crystal & case & functional & remark & C_Q(¹¹⁵In) [MHz] & quadrupolar asymmetry \\
\hline
a-InGaZnO4 cooled at a rate of 3 × 10¹² K/s & In atom (with a share of the trapped electrons; neighbours O at 2.14, 2.31 and 2.35 Å; nearest metal Zn at 2.77 Å; 2.56 Å from the defect) at interstitial H (charge -1; as a hydroxyl; nearest metals Ga at 2.4 Å, In at 2.6 Å, Ga at 2.7 Å, Ga at 2.9 Å and Zn at 3.1 Å) & HSE06 on r2SCAN geometries & such values missed their lab check, which had only other elements; a learned potential made the glass; metals trap two of the electrons, and in HSE06 such forms are almost never as stable as charge +1 & -302 & 0.65 \\